DFT results

Compound; Space group; Case; Method; Remark; E_form [eV per atom]; measured
SnGeS2; No. 99; -; rVV10; -; -0.35; -
calcium barium oxide (Ca3BaO); No. 221; -; DFT (PBE); doubtful: it includes the strain energy of another functional's geometry; -0.75; -
hafnium niobium selenide (Hf2NbSe6); No. 71; -; r2SCAN meta-GGA; doubtful: it includes the strain energy of another functional's geometry; -0.86; -
Ru2CoPdSi8; R-3m; -; r2SCAN meta-GGA; doubtful: it includes the strain energy of another functional's geometry; -0.28; -
Y2C2IBr; -; isolated sheet; DFT (PBEsol); doubtful: it includes the strain energy of another functional's geometry; -1.11; -
indium gallium aluminum nitride (InGaAl4N6); No. 8; -; DFT (PBE); doubtful: it includes the strain energy of another functional's geometry; -0.94; -
scandium yttrium lutetium oxide (Sc2YLuO6); No. 6; -; r2SCAN meta-GGA; doubtful: it includes the strain energy of another functional's geometry; -3.87; -
CoNiGeSi; No. 11; -; r2SCAN meta-GGA; doubtful: it includes the strain energy of another functional's geometry; -0.31; -
RuNiSi2; P21; -; DFT (PBE); -; -0.59; -
NbZrWN3; I4mm; -; optB88-vdW; doubtful: it includes the strain energy of another functional's geometry; -1.03; -
chromium niobium sulfide (CrNbS4); No. 65; -; DFT (PBE); doubtful: it includes the strain energy of another functional's geometry; -0.65; -
tin rhenium sulfide (SnReS4); No. 187; -; PBE+D3(BJ); -; -0.26; -
tungsten titanium molybdenum silicide (W3Ti4MoSi8); No. 6; -; DFT (PBEsol); -; -0.46; -
Zn2SSe; No. 38; -; r2SCAN meta-GGA; doubtful: it includes the strain energy of another functional's geometry; -0.52; -
strontium hafnium tin oxide (Sr2HfSnO6); No. 123; -; r2SCAN meta-GGA; doubtful: it includes the strain energy of another functional's geometry; -3.12; -
Ti-Mo compound TiMo7; No. 12; -; MACE-MPA-0 (machine-learned potential); -; -0.09; -
Ag2HCl; No. 166; -; DFT (PBEsol); -; -0.06; -
LuSe (lutetium monoselenide); No. 194; -; PET-OMAD-S (machine-learned potential); -; -1.56; -
TlInAs2; P4/mmm; -; DFT (PBEsol); -; 0.11; -
Cd2WGeO6; No. 146; -; LAK; doubtful: it includes the strain energy of another functional's geometry; -1.73; -
In2AlPSb2; No. 156; -; DFT (PBEsol); -; -0.12; -
Al6AsSb5; No. 8; -; PET-MAD-S 1.6 (machine-learned potential); -; -0.30; -
InS (indium monosulfide); No. 186; -; r2SCAN meta-GGA; -; -0.40; InS (Pnnm): formation enthalpy = -138.1 kJ/mol (298.15 K)
molybdenum rhenium oxide (MoRe2O9); No. 123; -; WC; doubtful: it includes the strain energy of another functional's geometry; -1.80; -